DFT results

At the PBEsol on HSE06 geometries level, interstitial yttrium (Y_i) in silicon (charge 0, spin 3/2, about Td symmetry, nucleus: Si with 4 Si at 2.35 Å, 5.97 Å from the atom with the most spin, mean of 12 alike) (remark: the ground state is unsure; probably depends on the cell's size; the isotropic part lacks core polarization) shows an isotropic part of the ²⁹Si hyperfine tensor of -6.84 MHz and an axial component b of the ²⁹Si hyperfine tensor (A∥ = a + 2b) of -0.22 MHz. At the HSE06 on r2SCAN geometries level, an O vacancy holding one H (charge 0; as H on metal; the missing O was bonded to 1 In, 1 Ga and 1 Zn; nearest metals Ga at 1.6 Å, In at 1.8 Å, Ga at 2.6 Å, Ga at 3.5 Å and Ga at 3.6 Å) in InGaZnO4 in the amorphous state (remark: not checked against measurements; a learned potential made the glass; the structure isn't a minimum in HSE06; this form is never the stable one in HSE06) shows a standard deviation σ of the entire In, Ga and H hyperfine pattern in ESR of 232.7 mT, a standard deviation σ of the entire In, Ga and H hyperfine pattern in ESR after removing the nucleus with the largest contribution of 11.7 mT and a spin PR (fraction of the ~170-atom supercell) of 0.043. At the PBEsol on r2SCAN+rVV10 geometries level, the Mg_Al–Hf_Al defect pair at the (11-20) 180° domain wall in wurtzite AlN (the armchair inversion boundary, charge 0, defect at (0.333, 0.667, 0) and (-0.667, -0.333, 0) of the non-polar parent's cell, one defect per 107 Å² of wall, wall moving held flat) (remark: not checked against measurements) shows an overall energy barrier for the domain wall to pass the defect, easier direction of 1.948 eV, an overall barrier to wall passage through the defect, higher-barrier direction of 1.953 eV and a pristine-wall migration barrier for the same area of wall of 1.873 eV. At the r2SCAN+rVV10 level, a free-standing (100) film of 2 cation layers cut from cubic (fluorite, Fm-3m) CeO2 (bare) (remark: not checked against measurements; it may have no barrier to the lower form; only metastable) shows an E_surf (mean of both faces) of 1.97 J m-2, an energy relative to the bulk cubic (fluorite, Fm-3m) phase of 1811.9 meV per cation, an excess energy over the most stable geometry identified for the same slab of 235 meV per cation and an absolute electrostatic potential energy difference between the vacuum regions on either side of the slab of 0.04 eV. At the CCSD(T)//PBE0-D3(BJ) level, the gas-phase reaction Ni(PF3)3 → Ni(PF3)2 + PF3 shows a bond-breaking enthalpy at 298 K of 153.6 kJ mol⁻¹. At the harmonic transition-state theory on RPBE//rev-vdW-DF2 level, the surface reaction CHNH2_ads → NH2_ads + CH_ads over Mo(110) shows a log10 of the forward rate coefficient in s⁻¹ at 200 °C of 7.8, a log10 of the forward rate coefficient in s⁻¹ at 300 °C of 8.9, a log10 of the forward rate coefficient in s⁻¹ at 400 °C of 9.6 and a log10 of the reverse reaction rate per site in s⁻¹ at unit coverages and 300 °C of -3.8. At the r2SCAN+rVV10 level, vacancy-compensated Ga-doped Hf0.5Zr0.5O2 (monoclinic, P21/c) with 12.5% Ga on cation sites and 3.12% vacancies on O sites (clamped to the polar phase's (001) plane at 0% biaxial strain, in its own lowest orientation, one quasi-random Hf14Zr14Ga4O62 cell) (remark: not checked against measurements) shows an εr^S (static, mean) of 18.0, a static permittivity normal to the film at fixed strain, with its long axis along the film's normal and its twofold axis in the film's plane of 15.8, an average high-frequency dielectric constant ε∞ of 4.62, a smallest principal component of the clamped static dielectric tensor of 15.6, an intermediate principal static κ at fixed strain of 19.1 and a greatest principal value of the static relative permittivity tensor at zero strain change of 19.4. At the harmonic transition-state theory on RPBE//rev-vdW-DF2 level, CH3CH* → CH3* + CH* on the Ni/Si-terminated NiSi(010) surface (b < a < c) (remark: the surface itself rearranges) shows a log10 of the forward rate coefficient in s⁻¹ at 200 °C of -5.2, a log10 of the forward rate coefficient in s⁻¹ at 300 °C of -2.0, a log10 of the forward rate coefficient in s⁻¹ at 400 °C of 0.2 and a log10 of the reverse reaction rate per site in s⁻¹ at unit coverages and 300 °C of -3.2. According to transition-state theory on optB88-vdW//r2SCAN+rVV10, the reaction Si-H* + aniline → Si-NHPh* + H2 on Si0.5Ge0.5(100)-(2×1):H (1 H per dimer atom) (1.22 nm² cell, gas at 10 Pa) (remark: r2SCAN+rVV10 missed its lab check on sticking probabilities; one random arrangement of the alloy) has a log₁₀ of the net reaction rate per surface site (s⁻¹) at 150 °C, side reactions ignored of -13.1, a log₁₀ of the net reaction rate per surface site (s⁻¹) at 250 °C, side reactions ignored of -10.7, a log₁₀ of the net reaction rate per surface site (s⁻¹) at 350 °C, side reactions ignored of -9.1 and a log₁₀ of the net reaction rate per surface site (s⁻¹) at 450 °C, side reactions ignored of -7.8. According to ωB97M-V//ωB97X-D3(BJ), the gas-phase ion-pair formation e⁻ + tBuSH → StBu⁺ (rearranged) + H⁻ + e⁻ (parent molecule: tert-butanethiol) (remark: not checked against measurements) has a minimum energy thermochemically required for the reaction at 0 K of 9.28 eV. According to r²SCAN, an O atom (bonded to 2 In and 2 Zn; 3.05 Å from the defect) at interstitial H (charge -1; as H on metal; nearest metals Zn at 1.7 Å, In at 1.9 Å, Zn at 2.3 Å, In at 2.7 Å and In at 3.3 Å) in amorphous indium gallium zinc oxide with an atomic ratio of In:Ga:Zn = 3:1:1 (remark: not checked against measurements; a learned potential made the glass; usually not the lowest form at this charge; includes a lasting rearrangement of the glass; without the cell's charged background, about 0.2 eV higher per unit of positive charge; with the core hole its sign may differ) has an initial-state O 1s core-level shift (CLS) from the mean O binding energy in the defect-free film of -0.02 eV and an initial-state chemical shift of the O 1s XPS binding energy from the same atom's defect-free value of -0.09 eV. At the RPBE level, tungsten (space group Im-3m) (in shear on (112) along [-1-11], other stresses relaxed) (remark: not checked against measurements) shows an engineering shear strain at peak shear stress of 17.5 %. At the B2GP-PLYP-D3(BJ)//ωB97X-D3(BJ) level, gaseous Al(EtCp)Me2 (name: (ethylcyclopentadienyl)dimethylaluminium) (remark: not checked against measurements) shows a vertical ionization energy of 7.91 eV and a first adiabatic ionization energy of 7.62 eV. According to rev-vdW-DF2, N in place of one Ru atom in the top plane of the Ru(10-10) surface (N relaxes off the site) (remark: metastable, as the impurity lies lower away from the site) has a N z-coordinate relative to the top atoms of the clean slab (positive towards vacuum) of 0.92 Å, an off-center displacement of N of 2.15 Å, a minimum N–Ru interatomic distance of 1.81 Å, a QTAIM charge of N of -0.70 e and a largest host-lattice atomic displacement u_max of 0.17 Å. According to HSE06 ΔSCF on r2SCAN+rVV10 geometries, a C atom (in a molecule with no bond to the surface; bonded to O and Co; one of 6 alike) of intact adsorbed dicobalt hexacarbonyl tert-butylacetylene on amorphous SiO2 with 4.1 OH per nm² (coverage 0.69 per nm²) (remark: not checked against measurements; one small patch, and a learned potential made the glass; the surface is metastable, as it has a lower form; less sure, as electrons probably drifted into a level that the hole pulls down) has a core-level C 1s binding-energy shift (relative to C bonded to O and Co in gaseous CCTBA) of -0.49 eV. According to r²SCAN, a Zn atom (bonded to 4 O; 2.35 Å from the defect) at interstitial H (charge +1; as a hydroxyl; nearest metals Zn at 2.3 Å, Zn at 2.3 Å, Zn at 2.5 Å, In at 2.6 Å and In at 2.7 Å) in amorphous In-Ga-Zn oxide (In:Ga:Zn = 3:1:2) (remark: not checked against measurements; a learned potential made the glass; without the cell's charged background, about 0.2 eV higher per unit of positive charge; with the core hole its sign may differ) has an initial-state Zn 1s core-level shift (CLS) from the mean Zn binding energy in the defect-free film of 0.18 eV and an initial-state chemical shift of the Zn 1s XPS binding energy from the same atom's defect-free value of 0.23 eV.